First-principles data

We ran WC on the (0001) face of GaAlO3 (R-3, no. 148) (film 4.5 angstroms in thickness) (remark: doubtful: it includes the strain energy of another functional's geometry) and found that its specific surface energy is 1.63 J m-2. When the (010) face of V3Mn (Cmmm, no. 65) (film 8.5 angstroms in thickness) is calculated with SevenNet-0 (machine-learned potential), the specific surface energy is 2.89 J m-2. When the (11-20) face of Al2PSb (P3m1, no. 156) (film 18.4 angstroms in thickness) is calculated with r2SCAN+D3(BJ) (remark: doubtful: it includes the strain energy of another functional's geometry), the specific surface energy is 0.65 J m-2. We ran PET-OMat-S (machine-learned potential) on the (100) face of Co2PtAl (I4/mmm, no. 139) (film 9.1 angstroms in thickness) and found that its specific surface energy is 2.05 J m-2. When the (010) surface of C54 TiSi2 (Fddd) (8.3 Å film) is calculated with PBE, the specific surface energy is 1.86 J m-2. When the (110) face of ZrNF (F-43m, no. 216) (film 9.1 angstroms in thickness) is calculated with PBE (remark: doubtful: it includes the strain energy of another functional's geometry), the specific surface energy is 0.82 J m-2. When the (010) surface of Cd3Zn2Se4Te (Cm) (6.5 Å film) is calculated with PBE, the specific surface energy is 0.28 J m-2. When the (001) face of Cr3S4 (C2/m, no. 12) (film 15.5 angstroms in thickness) is calculated with PET-OMat-S (machine-learned potential) (remark: not the ground state), the specific surface energy is 1.25 J m-2. When the (11-20) face of AlB2-type ZrB2 (film 7.8 angstroms in thickness) is calculated with LDA, the specific surface energy is 3.99 J m-2. When the (001) face of AgFeAs (P4/nmm, no. 129) (film 18.3 angstroms in thickness) is calculated with PBE (remark: doubtful), the specific surface energy is 0.68 J m-2. When the (110) face of WGeSi (I4mm, no. 107) (film 7.0 angstroms in thickness) is calculated with RPBE (remark: doubtful: it includes the strain energy of another functional's geometry), the specific surface energy is 1.80 J m-2. We ran optB86b-vdW on the (100) face of orthorhombic PbCl2 (film 15.1 angstroms in thickness) (remark: doubtful: it includes the strain energy of another functional's geometry) and found that its specific surface energy is 0.59 J m-2. When the (10-10) face of hcp Al (P63/mmc, no. 194) (film 7.4 angstroms in thickness) is calculated with PET-OMat-S (machine-learned potential), the specific surface energy is 0.75 J m-2. When Al (Fm-3m) is measured, the mean surface energy is 0.98 J/m² (crystal-vapor). We ran LDA on the (001) surface of HfTa2Si6 (C222) (19.9 Å film) (remark: doubtful: it includes the strain energy of another functional's geometry) and found that its specific surface energy is 2.78 J m-2. When the (11-20) face of InGaZnO4 (R3m, no. 160) (film 4.9 angstroms in thickness) is calculated with LDA (remark: doubtful: the cells may differ in a second way, such as a distortion that only some of them made, so their differences needn't come from the stated change), the specific surface energy is 1.43 J m-2. We ran r2SCAN on the (010) surface of Ag2CuSn (P21/m) (4.6 Å film) (remark: doubtful: it includes the strain energy of another functional's geometry) and found that its specific surface energy is 0.80 J m-2. We ran PBEsol on the (110) face of BN (F-43m, no. 216) (film 10.2 angstroms in thickness) and found that its specific surface energy is 3.20 J m-2. We ran PBEsol on the (010) face of ZrPtSi (Pnma, no. 62) (film 7.8 angstroms in thickness) (remark: doubtful: it includes the strain energy of another functional's geometry) and found that its specific surface energy is 2.54 J m-2. We ran PBEsol on the (111) face of L12 LaSn3 (Pm-3m, no. 221) (film 8.3 angstroms in thickness) (remark: doubtful: it includes the strain energy of another functional's geometry) and found that its specific surface energy is 0.65 J m-2. We ran PET-OMat-S (machine-learned potential) on the (110) face of MgCdSe2 (Pmn21, no. 31) (film 7.6 angstroms in thickness) and found that its specific surface energy is 0.64 J m-2. We ran r2SCAN on the (100) surface of Mo2AsP (Pmn21) (9.8 Å film) (remark: doubtful: it includes the strain energy of another functional's geometry) and found that its specific surface energy is 1.82 J m-2. When the (100) face of CoCu (C2/m, no. 12) (film 16.2 angstroms in thickness) is calculated with PBEsol, the specific surface energy is 1.98 J m-2. When the (110) face of cassiterite (SnO2) (film 10.1 angstroms in thickness) is calculated with MACE-MPA-0+D3(BJ) (machine-learned potential), the specific surface energy is 1.44 J m-2. When the (100) face of Ag3PS4 (Pmn21, no. 31) (film 7.5 angstroms in thickness) is calculated with PBEsol, the specific surface energy is 0.30 J m-2.